Calculated properties

4H-SiC (P63mc), F on C's site, 4H polytype, hexagonal (h) C site, neutral, 1 unpaired electron, F relaxed off the site; PBEsol (partly with r²SCAN force constants) + T-matrix (remark: not checked against measurements; leaves out scattering by the defect's spin or reorientation; from a small supercell, whose images affect the defect strongly; rough, as an atom is too loosely held to be harmonic); resonance frequency for phonon scattering 3.5 THz